{"compound": "Li3Y2PuSe6", "space_group": "C2/m, monoclinic", "method": "DFT (r2SCAN)", "computed minimum direct band gap [eV]": 0.99, "computed band gap with SOC [eV]": 0.81}
{"compound": "PtRuO4", "space_group": "P2_1/c, monoclinic", "method": "hybrid DFT (HSE06)", "computed minimum direct band gap [eV]": 1.69}